CeF₆Mo (No. 225) by r2SCAN+U => V/N 20.8 Å3/atom